Simulation summary

Task: estimate the PW91 result for ordered Cd$_{0.5}$Hg$_{0.5}$Te (space group P$\bar{4}$m2, No. 115) (remark: without LO-TO splitting).
Answer: highest zone-center phonon 135 cm-1

Q: What does PBE give for CdCs$_{2}$O$_{6}$Se$_{2}$ (space group R$\bar{3}$m, No. 166)?
A: The calculated smallest direct gap is 3.538 eV.

Q: What does GW (G0W0 from PBE) give for silica (space group P3$_{1}$21, No. 152) (at 5 GPa)?
A: The calculated band gap is 8.88 eV.
Experiment gives SiO2 (quartz, P3121) at ambient pressure a band gap of 9.0 eV (approximate).

Task: estimate the HSE06@PBE result for ordered MoS$_{1.5}$Se$_{0.5}$ (space group Pmn2$_{1}$, No. 31) (+1.5% biaxial strain parallel to (010)).
Answer: calculated smallest direct gap 1.598 eV

Q: What does PBE+U give for MnVCrO4 (space group C2/c)?
A: The largest spin moment on one atom is 4.570 μB.

Q: What does rev-vdW-DF2 give for 4H-silicon carbide (P63mc starting geometry (form 2))?
A: The density is 3.187 g/cm³, the mean distance to the nearest neighbour is 1.891 Å, the lattice constant a is 3.089 Å, the lattice constant c is 10.12 Å and the shortest distance from Si to another atom is 1.890 Å.
In experiments on it, the density is 3.21 g/cm³ (mixed 4H and 6H, ceramic, sintered with 1.5 wt% C added, about 0.6 wt% O in powder) and a = 3.08 Å (4H, may contain about 1 at% Al, X-ray diffraction).

Task: estimate the LAK result for Al$_{2}$As$_{3}$Ga (space group P3m1, No. 156).
Answer: volume 23.6 Å³/atom

Q: What does r2SCAN give for Si5Ge7P16 (space group P1)?
A: The formation energy is 0.07 eV/atom.

Q: What does EAM (force field) give for L10 AuCu (space group P4/mmm) (-1% biaxial strain in the (001) plane) (remark: doubtful: it relaxed to a cell whose proportions differ from the given one's by over 8%)?
A: The energy relative to the unstrained cell is 0.611 meV/atom and the mean in-plane stress, positive in tension is -0.722 GPa.

Task: estimate the PBEsol result for In5P2As2Sb (space group Imm2).
Answer: bulk modulus 56 GPa

Task: estimate the PBE result for IrSnV (space group P2$_{1}$/c, No. 14).
Answer: calculated gap between filled and empty bands at the mesh's k-points, which can be wider than the band gap (0 if under 0.1 eV) 0.00 eV

Task: estimate the PBE result for Na$_{2}$NbO$_{6}$Ta (space group R$\bar{3}$, No. 148) (-1% [0001] uniaxial strain).
Answer: calculated smallest direct gap 2.331 eV

Task: estimate the GFN1-xTB (tight binding) result for ordered Sn$_{0.5}$Ge$_{0.5}$ (space group P3m1, No. 156).
Answer: volume 28.5 Å³/atom

Task: estimate the PBE result for a free-standing 2D crystal of PdPtS$_{4}$ (+3% in-plane biaxial strain).
Answer: electron affinity 5.26 eV

Task: estimate the PET-OMat-S (machine-learned potential) result for Al$_{4}$La (space group I4/mmm, No. 139).
Answer: volume 21.3 Å³/atom

Task: estimate the LDA result for HfGe2SiO8 (space group Cmm2).
Answer: formation energy -2.65 eV/atom

Task: estimate the r2SCAN result for CoFeNi$_{2}$ (space group Pmmm, No. 47).
Answer: density of states within about 0.2 eV of the Fermi level 0.628 states/eV per atom, mean Fermi velocity 3.950 10⁵ m/s, spin polarisation near the Fermi level -58.01 % and largest spin moment on one atom 2.925 μB

Q: What does MACE-MPA-0 (machine-learned potential) give for O$_{6}$Pb$_{2}$SbV (space group Amm2, No. 38) (-1% [010] uniaxial strain)?
A: The energy relative to the unstrained cell is 0.823 meV/atom and the uniaxial stress, positive in tension is -1.957 GPa.

Q: What does PBEsol give for CrBC (space group P-6m2)?
A: The density of states within about 0.2 eV of the Fermi level is 0.724 states/eV per atom and the mean Fermi velocity is 3.461 10⁵ m/s.

Q: What does LDA give for a free-standing 2D crystal of Bi$_{2}$GeSTe$_{3}$ (remark: doubtful)?
A: The ionization potential is 5.48 eV.

Task: estimate the PBE result for ordered InP$_{0.75}$As$_{0.25}$ (space group R$\bar{3}$m, No. 166) (-2.4% biaxial strain parallel to (10$\bar{1}$0)).
Answer: volume 21.8 Å³/atom

Task: estimate the PBEsol result for Al$_{7}$Co (space group P2/m, No. 10).
Answer: volume 14.8 Å³/atom

Q: What does PBEsol give for a free-standing 2D crystal of bismuth selenide?
A: The ionization potential is 5.95 eV.

Task: estimate the SevenNet-0 (machine-learned potential) result for CGe$_{3}$Si$_{2}$ (space group Imm2, No. 44) (+3% uniaxial deformation along [001], cell otherwise fixed).
Answer: energy relative to the unstrained cell 5.733 meV/atom and uniaxial stress, positive in tension 3.374 GPa

Q: What does PBEsol give for CoFeGa$_{2}$ (space group P4/mmm, No. 123)?
A: The volume is 11.5 Å³/atom.

Q: What does GFN1-xTB (tight binding) give for CSi$_{5}$ (space group Imm2, No. 44)?
A: The shear modulus (Hill average) is 59.53 GPa and the Young's modulus (Hill average) is 151.8 GPa.

Task: estimate the r2SCAN result for ordered Ge$_{0.25}$Si$_{0.75}$O$_{2}$ (space group Immm, No. 71) (remark: without LO-TO splitting).
Answer: highest zone-center phonon 938 cm-1

Task: estimate the PBE result for Pb$_{4}$SeTe$_{5}$Zn$_{2}$ (space group Pm, No. 6) (-2.4% biaxial strain parallel to (010)).
Answer: volume 33.4 Å³/atom

Task: estimate the PET-MAD-S 1.6 (machine-learned potential) result for HfNb (space group Cm, No. 8).
Answer: shear modulus (Hill average) 28.75 GPa and Young's modulus (Hill average) 78.97 GPa

Q: What does SevenNet-0 (machine-learned potential) give for AlLaMgO$_{4}$ (space group I4mm, No. 107) (remark: without LO-TO splitting)?
A: The highest zone-center phonon is 814 cm-1.

Q: What does PBEsol give for Ag$_{2}$Li$_{2}$NbO$_{12}$Ta$_{3}$ (space group R3, No. 146) (+1.6% biaxial strain parallel to (0001))?
A: The energy relative to the unstrained cell is 3.507 meV/atom and the mean in-plane stress, positive in tension is 3.329 GPa.

Q: What does PBE give for ZrSi2O6 (space group C2) (-1% uniaxial strain along [100])?
A: The longest distance from Si to its first shell of neighbours is 1.641 Å and the mean transverse strain is 0.334 %.